Within r²SCAN+rVV10, AlGeSe3 (P-31m) is found to have an average QTAIM charge of Al of 2.17 e, an average QTAIM charge of Ge of 0.75 e and an average QTAIM charge of Se of -0.97 e.
Within DFT (r2SCAN), Pd5Ca2P2 (P4/mmm) is found to have a CIELAB lightness L* of 82, a CIE 1976 a* coordinate of 2, a CIELAB yellow-blue coordinate b* of 3 and a C* value in CIELAB color space of 4.
Within hybrid DFT (HSE06), VCrSr2O6 (Fm-3m) is found to have a calculated bandgap energy of 1.85 eV.
Within r²SCAN+U+rVV10, TiPuCl6 (C2/m) is found to have a shortest Ti–Cl bond length of 2.41 Å and a shortest Pu–Cl bond length of 2.72 Å.